Calculated properties

At the HSE06 on r²SCAN geometries level, an O atom (of a hydroxyl; neighbours Zn at 1.90 Å (which has 4 O), Zn at 2.06 Å (4 O), In at 2.32 Å (6 O); H at 1.008 Å; 1.01 Å from the defect) at interstitial H (charge +1; as a hydroxyl; nearest metals Zn at 2.4 Å, Zn at 2.6 Å, Zn at 2.8 Å, Ga at 2.9 Å and In at 3.0 Å) in amorphous multicomponent oxide with In, Ga and Zn cations in a mole ratio of 1:1:2 (remark: such values missed their lab check; a learned potential made the glass; includes a lasting rearrangement of the glass) shows a ¹⁷O quadrupole coupling C_Q (eQV_zz/h) of -3.93 MHz and a quadrupolar asymmetry of 0.20.
According to LC-ωPBE-D3(BJ)/SMD//B3LYP-D4, In-As bond breaking by OH⁻(aq) in InAs modeled as an In(OH)2(H2O)-AsH2 cluster (2 further explicit waters, etchant at 1 mol/L, hydrolysis) (remark: this method missed its lab check; the metal has fewer neighbors than in many solids, so may react far more easily than its film; the metal may hold too few waters; ωB97M-V's barriers on metals are below measured ones) has a largest free energy barrier at 25 °C measured from the reactants or any preceding minimum of 109.3 kJ/mol and a common logarithm of the transition-state theory (TST) rate per bond per second in 1 molar etchant at 25 °C of -6.3.
According to HSE06 ΔSCF on r²SCAN+rVV10 geometries, a Cl atom (bonded to Cl, and to Hf of the surface) of intact adsorbed Cl2 on pristine (001) facet of m-HfO2 (coverage 0.95 per nm²) (remark: not checked against measurements; the surface is metastable, as it has a lower form; partly dissociated, with a bond stretched by over 18%; at best metastable, as a reacted form is lower; a bond of the surface opens) has a Cl 2p3/2 BE shift (reference: Cl attached to Cl in Cl2 vapor) of -3.70 eV.
According to LAK on r²SCAN geometries, ZnO (P63mc) with Ti on 6.25% of the Zn sites (2.6×10²¹ cm⁻³) (periodic array of neutral dopants, at the undoped r2SCAN lattice, site symmetry m, no spin-orbit coupling) (remark: not checked against measurements; another form is close in energy, and other methods may prefer it) has an average energy of the third-lowest majority-spin Ti-d-derived state in the conduction band, referenced to the valence band maximum of 4.60 eV, a bottom of the third-lowest majority-spin Ti d level in the conduction band (above the valence band edge) of 3.55 eV, a top of the third-lowest majority-spin Ti d level in the conduction band (above the valence band edge) of 5.43 eV, a filling of the third-lowest majority-spin Ti d level in the conduction band of 0.0 % and a share on Ti of the third-lowest majority-spin Ti d level in the conduction band of 62 %.
At the r²SCAN molecular dynamics level, the recoil ejection of Zn from the surface of bare (10-10) surface of wurtzite ZnO (kick 25° from the outward normal at a random open azimuth to the Zn atom, which has 3 Zn-O bonds to the surface and lies 0.34 Å below the highest atom, 1.34 nm² cell at 0 K, one trajectory after a recoil of 9.671 eV) shows a sphere-integrated magnetic moment on the Zn after 141.49 fs of 0.00 Bohr magnetons and a sphere-integrated magnetic moment on the Zn after 180.09 fs of 0.00 Bohr magnetons.
At the BEEF-vdW on rev-vdW-DF2 geometries level, an ordered monolayer of the thiol C6H5F9S (R-SH → RS* + ½ H2, R = 1H,1H,2H,2H-perfluorohexyl) on clean copper (100) surface (2.25 molecules per nm², 1 per cell) (remark: not checked against measurements) shows a bare-substrate work function of 4.73 eV.
According to PBEsol on HSE06 geometries, a Tc substitutional on Ga in monoclinic indium gallium zinc oxide (No. 10) (Ga and Zn ordered in rows, charge 0, spin 2, about Cs symmetry, nucleus: Ga with 5 O at 1.91 to 2.02 Å, 3.15 Å from the atom with the most spin) (remark: the isotropic part lacks core polarization) has an isotropic hf interaction constant a of ⁶⁹Ga of 37.4 MHz and a Ga-69 dipolar hyperfine constant A_dip (A∥ = A_iso + 2A_dip) of 0.99 MHz.
According to HSE06 (partly with r²SCAN force constants) + T-matrix, Cl substituting for C (Cl(C)) in 4H-SiC (4H polytype, hexagonal (h) C site, charge +3) (remark: not checked against measurements; the defect's scattering is probably a little low; a charged defect's resonance can depend on the cell's size; from a small supercell, whose images affect the defect strongly) has a lowest resonance frequency of phonon scattering from scattering phase shifts, sharp and broad resonances alike of 7.0 THz.
According to LAK on r²SCAN geometries, an H atom (of a hydroxyl; nearest O at 0.999 and 1.65 Å; its O has Ga at 1.89 Å (which has 4 O), Ga at 2.15 Å (5 O)) at interstitial H (charge +1; as a hydroxyl; nearest metals Ga at 2.4 Å, Zn at 2.6 Å, Zn at 2.6 Å, Ga at 2.6 Å and Zn at 2.7 Å) in amorphous Ga-Zn oxide (Ga:Zn = 1:1) (remark: such values missed their lab check, which had only other elements; a learned potential made the glass) has a ²H C_Q of 0.192 MHz and a quadrupolar asymmetry of 0.13.
At the r²SCAN+rVV10//rev-vdW-DF2 level, cyclo[CH2CH2CH2CHCH] adsorbed on Mo/N-terminated β-Mo2N(001) (remark: the same calculation in rev-vdW-DF2 missed its lab check) shows an energy of adsorption (negative = exothermic) of -1.90 eV and an E_form using CH4 gas and H2 gas as references of 3.52 eV.
At the DFT (r2SCAN) level, an O atom (bonded to 4 In; 3.72 Å from the defect) at interstitial H (charge +1; as a hydroxyl; nearest metals In at 2.4 Å, In at 2.6 Å, Ga at 2.8 Å, In at 2.8 Å and In at 3.0 Å) in amorphous indium gallium oxide with an atomic In:Ga ratio of 3:1 (remark: such values missed their lab check; a learned potential made the glass; includes a lasting rearrangement of the glass; the sign means little, as η is near 1) shows a ¹⁷O quadrupole coupling C_Q (eQV_zz/h) of 1.81 MHz and a quadrupolar asymmetry of 0.97.
According to LC-ωPBE-D3(BJ)/SMD//B3LYP-D4, the aqueous cleavage of the Si-O bond of Si-OH at a corner of the cage Si4O6, whose other corners bear H (a cluster model of SiO2) by OH⁻ (3 further explicit waters, etchant at 1 mol/L, associative path) (remark: this method missed its lab check; the change with temperature is unreliable) has a common logarithm of the transition-state theory (TST) rate per bond per second in 1 molar etchant at 80 °C of 3.4.
At the PBE0-D3(BJ)/SMD//B3LYP-D4 with no outer waters level, the aqueous conversion of [Ce(C3H6NO2)(H2O)6]²⁺ (distorted dodecahedral, doublet, ligand bound by 2 carboxyl O) to [Ce(C3H6NO2)(H2O)7]²⁺ (capped square antiprismatic, doublet, ligand bound by 2 carboxyl O) (balanced by liquid water; ligand, in any protonation state: β-alaninate) (remark: not checked against measurements) shows a standard Gibbs energy difference (products − reactants) at 25 °C of 5.1 kJ/mol.
At the r²SCAN ΔSCF on r²SCAN+rVV10 geometries level, a C atom (bonded to 2 H, and to 2 Ir of the surface) of intact adsorbed CH2 on bare Ir(111) surface (coverage 0.98 per nm²) (remark: at best metastable, as a reacted form is lower) shows a C 1s core-level binding energy relative to EF (calibrated against one experimental peak) of 282.98 eV.
At the ωB97M-V//ωB97X-D3(BJ) level, the gas-phase protolysis MoCp2Cl2 + CH3OH → Mo(CH3O)Cp2Cl + HCl (remark: this method missed its lab check on transition metals' reaction enthalpies) shows an enthalpy of reaction at 298 K of 67.4 kJ/mol, a ΔG_rxn (100 °C, 1 bar) of 80.6 kJ/mol, a ΔG_rxn (200 °C, 1 bar) of 83.9 kJ/mol, a ΔG_rxn (300 °C, 1 bar) of 87.0 kJ/mol and a ΔG_rxn (400 °C, 1 bar) of 89.9 kJ/mol.
According to DFT (r2SCAN), Li(i) migration in tungsten nitride (W2N) (I41/amd, #141) has a Q_Bader(Li), lowest-energy state of 0.79 e, a local magnetic moment on Li in the most stable configuration of 0 Bohr magnetons, a defect relaxation volume in the ground state of 12.4 Å3, a d_min(Li-N) in the lowest-energy configuration of 2.07 angstrom and a d_min(Li-W) in the lowest-energy configuration of 2.12 angstrom.
At the PBEsol on HSE06 geometries level, Co substituting for Ga (Co(Ga)) in gallium nitride (GaN) (charge +1, spin 5/2, about C3v symmetry) shows a total cobalt spin population of 2.89 electrons, a total gallium spin population of 0.22 electrons and a total nitrogen spin population of 1.89 electrons.
At the RPBE//r²SCAN+rVV10 level, the ligand transfer F* + Zn(CH3)2 → CH3* + ZnF(CH3), which hands CH3 to a top Al atom (originally bonded to 2 O and 2 F) on fluorinated α-Al2O3(0001) with 10.2 F/nm² (1.37 nm² cell) (remark: r2SCAN+rVV10 missed its lab check on barriers; the starting site has a lower form) shows an activation energy from the adsorbed state of 0.18 eV, an energy of the TS referenced to the separated reactants of 0.40 eV and a reverse barrier from the adsorbed products of 0.04 eV.
According to hybrid DFT (HSE06), Au substituting for Ti (Au(Ti)) in rutile TiO2 (P42/mnm, #136) (net spin 1 μB at charge -2 and 0 μB at charge -3, in a metastable form at charge -2) (remark: depends on the cell's size; a lower state was found; such energies were too low in their lab check) has a vertical transition energy for radiative electron capture, initial charge state -2 of 0.21 eV and a vertical defect-to-conduction-band transition energy, initial charge -3 of 1.66 eV.
According to DFT (r2SCAN), a Zn atom (bonded to 4 O; to 3 O without the defect; 3.69 Å from the defect) at an O vacancy (charge +2; the missing O was bonded to 3 Zn; nearest metals Zn at 2.1 Å, Zn at 2.7 Å, Zn at 2.7 Å, Ga at 3.2 Å and Zn at 3.3 Å) in amorphous Ga-Zn oxide (Ga:Zn = 1:2) (remark: not checked against measurements; a learned potential made the glass; includes a lasting rearrangement of the glass; without the cell's charged background, about 0.2 eV higher per unit of positive charge; with the core hole its sign may differ) has a Zn 1s BE shift (initial state only) vs. mean Zn BE of the defect-free film of 0.08 eV and a Zn 1s binding energy shift in the initial-state approximation, relative to the same atom without the defect of -0.51 eV.
At the DFT (r2SCAN) level, the Ga-vacancy pair (Ga(Ca)–Vac(Ca)) in α-CaF2 (in the lowest form on its migration path) (remark: a rival form or path lies close; not checked against measurements) shows a relaxation volume of the defect with charge -1, electron chemical potential at the VBM of 8.1 Å3 and an Ω_rel for q = -1 with EF at the conduction-band minimum of -2.6 Å3.
According to hybrid DFT (HSE06), a •N≡Al2Ga dangling bond with an added F, near the interface of Si3N4 on polar-face Al0.25Ga0.75N (1.0 Å into the Al0.25Ga0.75N from interface 2, the N face, (000-1), of Al0.25Ga0.75N against Si3N4) (remark: one site in one model; the site was built around H, so may be tight; a lower structure may be missing; the passivant doesn't stay bonded at the defect; the defect moves or rebonds away from this site; its depth differs with its charge; not checked against measurements) has a binding energy with respect to atomic F (positive = exothermic binding), q = -1 → -1 of 2.74 eV, an energy released on binding a free F atom with the Fermi level in the middle of the Al0.25Ga0.75N band gap of 2.74 eV and an Eb vs. free F atom (EF = Ec of Al0.25Ga0.75N, > 0 if bound) of 4.42 eV.
According to G0W0@ωB97X-D3(BJ)//ωB97X-D3(BJ), gaseous SiMe2(OH)2 (name: dihydroxydimethylsilane) has a BE of occupied level 7 (levels counted from the highest, degeneracies grouped) of 14.1 eV, a BE of occupied level 8 (levels counted from the highest, degeneracies grouped) of 14.5 eV, a BE of occupied level 9 (levels counted from the highest, degeneracies grouped) of 14.6 eV, a BE of occupied level 10 (levels counted from the highest, degeneracies grouped) of 14.7 eV, a BE of occupied level 11 (levels counted from the highest, degeneracies grouped) of 17.7 eV and a BE of occupied level 12 (levels counted from the highest, degeneracies grouped) of 18.6 eV.
According to DFT (r2SCAN), B diffusion along the Cu(111)/Ta-terminated WC-type TaN(0001) coincidence interface (matched at 4:3 surface cells, rotated by 30°, TaN strained by -0.6% and -0.6%) (remark: this method missed its lab check; an idealized interface) has a segregation energy relative to the most stable site in bulk Cu (negative = favourable) of -1.47 eV.